the gas-phase reaction CH3N(CH3)CH2CHNCH3 → CH3NCHCH2 + N(CH3)2 / r²SCAN+rVV10//PBE0-D3(BJ) (remark: not checked against measurements) / reaction enthalpy at 298 K 236.6 kJ/mol
gas-phase reaction ZnEtCl → ZnHCl + C2H4 / ωB97M(2)//PBE0-D3(BJ) (remark: not checked against measurements) / reaction enthalpy at 298 K 109.6 kJ/mol
gas-phase protolysis Rh(C2H4)2Cp + N2H4 → Rh(NH2NH)(C2H4)2 + CpH / PW6B95-D3(BJ)//ωB97X-D3(BJ) (remark: the same calculation in ωB97M-V missed its lab check on transition metals' reaction enthalpies) / enthalpy of reaction at 298 K 128.2 kJ/mol
the gas-phase reaction InMe2(OiPr) + HF → InMe2F + iPrOH / PBE0-D3(BJ) (remark: not checked against measurements) / reaction enthalpy at 298 K -43.9 kJ/mol / reaction entropy ΔSr (298 K, 1 bar) 32 J/(mol K)
homogeneous gas-phase protolytic reaction between SiCl₄ and H₂O producing SiCl₃OH and HCl / PBE0-D3(BJ)//ωB97X-D3(BJ) / enthalpy of reaction at 298 K -15.9 kJ/mol
gas-phase reaction SiBr3N(CH3)2 → CH3NCH2 + SiHBr3 / PBE0-D3(BJ) (remark: not checked against measurements) / reaction enthalpy at 298 K 174.4 kJ/mol / reaction entropy ΔS at T = 298 K and p = 1 bar 164 J/(mol K)
gas-phase conversion of Ga(C₂H₅)₃ to Ga(C₂H₅)₂(SiH₃) via silylation by SiH₄ with release of C₂H₆ / ωB97M-V//ωB97X-D3(BJ) (remark: not checked against measurements) / enthalpy of reaction at 298 K -30.2 kJ/mol / ΔG of reaction at 100 °C and 1 bar -38.1 kJ/mol / ΔG of reaction at 200 °C and 1 bar -40.3 kJ/mol / ΔG of reaction at 300 °C and 1 bar -42.4 kJ/mol / ΔG of reaction at 400 °C and 1 bar -44.4 kJ/mol
gas-phase reaction Al(N(CH3)2)(C2H5)2 → AlH(C2H5)2 + CH3NCH2 / optB88-vdW//PBE0-D3(BJ) (remark: not checked against measurements) / reaction enthalpy at 298 K 176.1 kJ/mol
gas-phase reaction Mo(PhMe)2 → Mo(PhMe) + PhMe / RPBE//PBE0-D3(BJ) (remark: not checked against measurements) / reaction enthalpy at 298 K 270.2 kJ/mol
vapor-phase ligand metathesis of Al(CH₃)₂Cl with AlH₃ giving AlH(CH₃)₂ and AlH₂Cl / ωB97M-V//ωB97X-D3(BJ) (remark: not checked against measurements) / enthalpy of reaction at 298 K 9.4 kJ/mol / ΔG of reaction at 100 °C and 1 bar 4.2 kJ/mol / ΔG of reaction at 200 °C and 1 bar 2.7 kJ/mol / ΔG of reaction at 300 °C and 1 bar 1.3 kJ/mol / ΔG of reaction at 400 °C and 1 bar -0.2 kJ/mol
gas-phase reaction Sb(NEt2)3 → Sb(NHEt)(NEt2)2 + C2H4 / r²SCAN-D4//PBE0-D3(BJ) (remark: not checked against measurements) / reaction enthalpy at 298 K 79.4 kJ/mol
the gas-phase ligand exchange SiH(CH3)3 + Zn(C2H5)2 → SiH(CH2CH3)(CH3)2 + Zn(C2H5)(CH3) / PW6B95-D3(BJ)//ωB97X-D3(BJ) (remark: not checked against measurements) / enthalpy of reaction at 298 K -8.6 kJ/mol
vapor-phase ligand metathesis of TaBr₅ with SiH₂Cl₂ giving TaBr₄Cl and SiH₂BrCl / PBE0-D3(BJ)//ωB97X-D3(BJ) (remark: not checked against measurements) / enthalpy of reaction at 298 K 2.1 kJ/mol
homogeneous gas-phase protolytic reaction between Al(C₂H₅)₃ and HCl producing Al(C₂H₅)₂Cl and C₂H₆ / r²SCAN-D4//ωB97X-D3(BJ) / enthalpy of reaction at 298 K -188.3 kJ/mol
gas-phase reaction PtMe2(cod) + H2 → PtHMe(cod) + CH4, cod: 1,5-cyclooctadiene / ωB97M-V//PBE0-D3(BJ) (remark: not checked against measurements) / reaction enthalpy at 298 K -53.0 kJ/mol / reaction Gibbs free energy at 298 K and 1 bar -62 kJ/mol / reaction Gibbs free energy at 500 K and 1 bar -67 kJ/mol / reaction Gibbs free energy at 700 K and 1 bar -70 kJ/mol
the gas-phase reaction IrCl3 + H2 → IrHCl2 + HCl / r²SCAN-D4//PBE0-D3(BJ) (remark: not checked against measurements) / reaction enthalpy at 298 K -16.0 kJ/mol
gas-phase reaction AgEt → AgH + C2H4 / CCSD(T)//PBE0-D3(BJ) (remark: not checked against measurements) / reaction enthalpy at 298 K 89.6 kJ/mol
the gas-phase reaction SiH2F2 → SiHF + HF / rev-vdW-DF2//PBE0-D3(BJ) (remark: not checked against measurements) / reaction enthalpy at 298 K 326.7 kJ/mol
gas-phase reaction HCOOH → HCO + OH / RPBE//PBE0-D3(BJ) (remark: not checked against measurements) / reaction enthalpy at 298 K 431.1 kJ/mol
gas-phase reaction Al(C2H5)2(acac) → Al(C2H5)(acac) + C2H5, acac: acetylacetonate / r²SCAN+rVV10//PBE0-D3(BJ) (remark: not checked against measurements) / reaction enthalpy at 298 K 283.6 kJ/mol
gas-phase reaction Ga(dmap)3 + H2O → Ga(OH)(dmap)2 + Hdmap, dmap: 1-dimethylamino-2-propoxo / PBE0-D3(BJ) (remark: not checked against measurements) / reaction enthalpy at 298 K -2.1 kJ/mol / reaction entropy ΔSr (298 K, 1 bar) 59 J/(mol K)
the gas-phase addition MoO2Br2 + SiH4 → MoH(O)(SiH3O)Br2 / PW6B95-D3(BJ)//ωB97X-D3(BJ) (remark: not checked against measurements) / enthalpy of reaction at 298 K -44.5 kJ/mol
the gas-phase reaction GaH2(NHMe) → GaH3 + HN=CH2 / PBE0-D3(BJ) (remark: not checked against measurements) / reaction enthalpy at 298 K 170.7 kJ/mol / reaction entropy ΔSr (298 K, 1 bar) 142 J/(mol K)
IrH(CO)₄ + SiH₂ → Ir(SiH₃)(CO)₄ (insertion, gas phase) / PBE0-D3(BJ)//ωB97X-D3(BJ) (remark: the same calculation in ωB97M-V missed its lab check on transition metals' reaction enthalpies) / enthalpy of reaction at 298 K -279.0 kJ/mol
the gas-phase reaction Si(CH3)3(NHSi(CH3)3) + cyclo[CH2SiH2CH2SiH2] → Si(CH3)3(CH2SiH2CH2SiH2NHSi(CH3)3), second reactant: a molecular model of a carbosilane ring of two Si; surface modeled: a low-k organosilicate / r²SCAN-D4//ωB97X-D3(BJ) (remark: not checked against measurements) / enthalpy of reaction at 298 K -90.0 kJ/mol
gas-phase reaction SiCl(CH3)3 + cyclo[OSiH2OSiH2] → Si(CH3)3(OSiH2OSiH2Cl), second reactant: a molecular model of a siloxane ring of two Si; surface modeled: silica / ωB97M-V//ωB97X-D3(BJ) (remark: not checked against measurements) / enthalpy of reaction at 298 K -136.6 kJ/mol / ΔG of reaction at 100 °C and 1 bar -85.3 kJ/mol / ΔG of reaction at 200 °C and 1 bar -69.7 kJ/mol / ΔG of reaction at 300 °C and 1 bar -54.0 kJ/mol / ΔG of reaction at 400 °C and 1 bar -38.2 kJ/mol
gas-phase silylation SiHCl3 + SiHCl3 → SiHCl2SiCl3 + HCl / PBE0-D3(BJ)//ωB97X-D3(BJ) (remark: not checked against measurements) / enthalpy of reaction at 298 K 87.3 kJ/mol
gas-phase conversion of TiCl₄ to Ti(SiHCl₂)Cl₃ via silylation by SiH₂Cl₂ with release of HCl / ωB97M-V//ωB97X-D3(BJ) (remark: not checked against measurements) / enthalpy of reaction at 298 K 147.7 kJ/mol / ΔG of reaction at 100 °C and 1 bar 148.3 kJ/mol / ΔG of reaction at 200 °C and 1 bar 149.8 kJ/mol / ΔG of reaction at 300 °C and 1 bar 151.4 kJ/mol / ΔG of reaction at 400 °C and 1 bar 153.1 kJ/mol
the gas-phase reaction RhCl(CO)2 + SiH4 → RhH(CO)2 + SiH3Cl / CCSD(T)//PBE0-D3(BJ) (remark: not checked against measurements) / reaction enthalpy at 298 K 2.8 kJ/mol
gas-phase reaction Co(CH2CHCH2)(CO)3 → Co(CH2CHCH2)(CO)2 + CO / r²SCAN-D4//PBE0-D3(BJ) (remark: the same calculation in ωB97M-V missed its lab check) / reaction enthalpy at 298 K 132.4 kJ/mol
the gas-phase reaction Zr(N(CH3)2)3Cp → Zr(N(CH3)2)2(CH3N)Cp + CH3 / PBE0-D3(BJ) (remark: not checked against measurements) / reaction enthalpy at 298 K 325.8 kJ/mol / reaction entropy ΔS at T = 298 K and p = 1 bar 183 J/(mol K)
the gas-phase reaction AlCl2(NHiPr) → AlCl2(NH2) + propene / PBE0-D3(BJ) (remark: not checked against measurements) / reaction enthalpy at 298 K 75.3 kJ/mol / reaction entropy ΔSr (298 K, 1 bar) 177 J/(mol K)